DFT results

- WCrO6, free-standing 2D crystal: r²SCAN (remark: doubtful) conduction band minimum below the vacuum level 8.4 eV
- BiSb3SeTe5, free-standing 2D crystal, ΔL/L_0 = +4% along the in-plane direction orthogonal to a shortest lattice vector, other dimensions clamped: HSE06@PBE (remark: doubtful) conduction band minimum below the vacuum level 4.4 eV